DFT results

Calculations on the aqueous species TaO(HPO4)(OH)3(H2O)²⁻ (distorted octahedral, singlet, ligand bound by 1 phosphoryl O, protonated at phosphoryl O; ligand, in any protonation state: phosphate) with B3LYP-D4/C-PCM with no outer waters yield a bond distance between Ta and the ligand's phosphoryl O of 2.053 Å, a Ta–O bond length for the oxo ligand of 1.781 Å, a min. bond length (Ta-OH) of 1.985 Å, a longest Ta–O(hydroxide) bond length of 2.066 Å and a r(Ta–O_water) of 2.446 Å.